{"formula": "Cd4SeS3", "sg": "#31", "xc": "DFT-HSE06", "theoretical E_gap [eV]": 2.04}
{"formula": "chalcopyrite ZGP", "sg": "#122", "xc": "DFT-r2SCAN", "static dielectric constant ε_0": 12.2, "experiment": "static permittivity 11.48 (chalcopyrite)"}